Computed values

When C$_6$H$_9$ClN$_2$O$_6$S in P2$_1$ is calculated with r2SCAN+rVV10, the electrons per atom (filled shells, C 2p) is 2.9, the band centre from the valence band top (filled shells, C 2p) is -4.16 eV, the electrons per atom (filled shells, H 1s) is 0.6, the band centre from the valence band top (filled shells, H 1s) is -6.25 eV, the electrons per atom (filled shells, O 2p) is 4.8 and the band centre from the valence band top (filled shells, O 2p) is -2.89 eV.
We ran r²SCAN on CaCu$_4$ZnGa$_2$ in R$\bar{3}$m and found that its electrons per atom (filled shells, Cu 3d) is 9.8, its band centre from the Fermi level (filled shells, Cu 3d) is -3.37 eV, its electrons per atom (filled shells, Zn 3d) is 10, its band centre from the Fermi level (filled shells, Zn 3d) is -7.86 eV, its electrons per atom (filled shells, Ga 4s) is 1.5 and its band centre from the Fermi level (filled shells, Ga 4s) is -6.69 eV.
We ran r²SCAN on Y5Rh4Cu in P4/mmm and found that its electrons per atom (filled shells, Y 4d) is 2.0, its band centre from the Fermi level (filled shells, Y 4d) is -2.42 eV, its electrons per atom (filled shells, Rh 4d) is 8.4, its band centre from the Fermi level (filled shells, Rh 4d) is -2.47 eV, its electrons per atom (filled shells, Cu 3d) is 9.7 and its band centre from the Fermi level (filled shells, Cu 3d) is -3.07 eV.
We ran r²SCAN on Ni$_2$MnTe$_3$ in C2/m and found that its electrons per atom (filled shells, Ni 3d) is 8.9, its band centre from the Fermi level (filled shells, Ni 3d) is -1.88 eV, its electrons per atom (filled shells, Mn 3d) is 5.5, its band centre from the Fermi level (filled shells, Mn 3d) is -3.22 eV, its electrons per atom (filled shells, Te 5s) is 1.8 and its band centre from the Fermi level (filled shells, Te 5s) is -11.79 eV.
When Ca$_2$Pt$_3$InGe$_4$ in P$\bar{4}$m2 is calculated with r²SCAN, the electrons per atom (filled shells, Ge 4s) is 1.5, the band centre from the Fermi level (filled shells, Ge 4s) is -9.01 eV, the electrons per atom (filled shells, Ge 4p) is 3.1 and the band centre from the Fermi level (filled shells, Ge 4p) is -3.62 eV.
We ran r²SCAN on Co$_5$Ga$_4$Ge in P4/mmm and found that its electrons per atom (filled shells, Co 3d) is 8.0, its band centre from the Fermi level (filled shells, Co 3d) is -1.90 eV, its electrons per atom (filled shells, Ga 4s) is 1.0, its band centre from the Fermi level (filled shells, Ga 4s) is -7.86 eV, its electrons per atom (filled shells, Ga 4p) is 2.4 and its band centre from the Fermi level (filled shells, Ga 4p) is -4.71 eV.
We ran r²SCAN on CaLaAgSi$_3$ in Fmmm and found that its electrons per atom (filled shells, La 5d) is 2.3, its band centre from the Fermi level (filled shells, La 5d) is -2.27 eV, its electrons per atom (filled shells, La 4f) is 0.1, its band centre from the Fermi level (filled shells, La 4f) is -2.19 eV, its electrons per atom (filled shells, Ag 4d) is 9.7 and its band centre from the Fermi level (filled shells, Ag 4d) is -5.85 eV.
When Sr5Pd2Ag2 in Cmce is calculated with r²SCAN, the electrons per atom (filled shells, Pd 4d) is 9.7, the band centre from the Fermi level (filled shells, Pd 4d) is -2.66 eV, the electrons per atom (filled shells, Ag 4d) is 9.9 and the band centre from the Fermi level (filled shells, Ag 4d) is -5.06 eV.